First-principles data

crystal, symmetry, method, result
CaSnSiS4, Pnma, "r2SCAN+rVV10 with independent particles and HSE06's gap, at long wavelengths", static birefringence Δn (IPA) 0.025; index of refraction n(λ → ∞) at the independent-particle level 2.41
GaBr2O4(ClO2), P21, r²SCAN, mean atomic volume 17.6 A^3/atom
trigonal SrCu2GeS4, P3221, HSE, formation enthalpy -0.94 eV/atom
trigonal rubidium aluminum tungstate, P-3m1, time-dependent r2SCAN, energy loss at the strongest EEL peak by time-dependent density functional theory 24.8 eV